First-principles data

PBE+D3(BJ) predicts that Ba2InSbO6 (P4/mmm) has an elastic modulus C<sub>44</sub> of 66.05 GPa, a ν<sub>VRH</sub> of 0.234, a polycrystalline longitudinal elastic wave velocity v<sub>l</sub> of 5.748 km s⁻¹, a transverse sound velocity v<sub>t</sub> of the polycrystalline aggregate of 3.388 km s⁻¹ and a Debye temperature derived from elastic moduli of 453.1 K. LDA predicts that cubic antiperovskite Ca<sub>3</sub>NAs (constrained to the Ca<sub>3</sub>NP lattice) (remark: without LO-TO splitting) has a top zone-centre optical mode of 405 cm^-1.